Computed values

amorphous HfO2 with 6.7 OH sites per square nanometer on which Ru(dmbd)(CO)3 has released CO to leave adsorbed Ru(dmbd)(CO)2, reaction Ru(dmbd)(CO)2* + H2 → Ru(dmbd)(CO)(H2)* + CO, 1.19 nm² supercell by rev-vdW-DF2//r2SCAN+rVV10 (remark: not checked against measurements; one patch of a glass that a learned potential made; the precursor's own reaction is doubtful) -> desorption energy of the gaseous product 0.24 eV